At the DFT (r2SCAN) level, rhombohedral iridium trioxide (space group R-3c) shows a modulus of rigidity of 103 GPa and a tensile modulus of 244 GPa.
According to DFT (r2SCAN), tetragonal Cs2MgH4 (space group I4/mmm) has a bulk elastic modulus of 17 GPa.
At the r²SCAN+rVV10 level, trigonal potassium lithium sulfate(10-10) shows an ionization potential (IP) of 5.63 eV.
According to DFT (r2SCAN), cubic Ag3ZrTe4(111) (space group P-43m) has a surface energy per unit area of 0.39 J m⁻².